First-principles data

With HSE06, we obtain for the (010) Cs₂NaVO₄ surface (P2₁/m) (film 6.1 angstroms in thickness) a computed band gap of 4.7 eV.

Calculations on ScHfIr2 (P4/mmm) with HSE06 yield a computed band gap of 0.0 eV.

Calculations on the (101) Ru₂ZnO₆ surface (P4₂/mnm) (film 8.1 angstroms in thickness) with TM yield a computed band gap of 0.0 eV.

With GW (G0W0@PBEsol), we obtain for the (001) surface of Ca2MgS3 (Immm) (11.6 Å film) a computed band gap of 3.9 eV.

With LDA, we obtain for the (11-20) KTlI₂ surface (R-3m) (film 4.9 angstroms in thickness) a computed band gap of 3.3 eV.

With HISS, we obtain for CoCr₂Se₄ (C2/m) a computed band gap of 0.0 eV.

Calculations on the (11-20) BeZn₂Se₂Te surface (P3m1) (film 9.9 angstroms in thickness) with HSE12s yield a computed band gap of 3.0 eV.

With PBEsol+D3(BJ), we obtain for Ga₄Al₂PAs₅ (R3) a computed band gap of 0.8 eV.

Calculations on the (001) MgNi₄As₂ surface (P4₂/mnm) (film 9.1 angstroms in thickness) with HSE06 yield a computed band gap of 0.0 eV.

Calculations on the (110) surface of Ir2CoZn (P4mm) (7.6 Å film) with HSEsol yield a computed band gap of 0.0 eV.

Calculations on the (010) surface of MnB4 (Pnnm) (8.0 Å film) with PBEsol yield a computed band gap of 0.0 eV.

With HSE06, we obtain for Sr₂SnPbH₁₂ (R-3) a computed band gap of 0.9 eV.

Calculations on Li₂BaAsP (Fmm2) with HSE06 yield a computed band gap of 0.9 eV.

With r2SCAN, we obtain for the (10-11) Rh₂Ni₃ surface (R-3m) (film 4.5 angstroms in thickness) a computed band gap of 0.0 eV.

With r2SCAN+rVV10, we obtain for the (11-20) CoCu surface (R-3m) (film 7.4 angstroms in thickness) a computed band gap of 0.0 eV.

With WC, we obtain for TaNbV₁₀ (C2/m) a computed band gap of 0.0 eV.